Computed values

According to r²SCAN+rVV10, the reaction AsH3(g) → AsH2* + H* (dissociative adsorption; AsH2 goes to the Ga atom and H to the As atom) at two bonded surface atoms (bare Ga and bare As) on clean GaAs(110) surface under −3.0% in-plane strain (lateral cell area of 1.27 nm²) has a length of the new As-Ga bond in the product of 2.43 Å and a length of the new H-As bond in the product of 1.55 Å.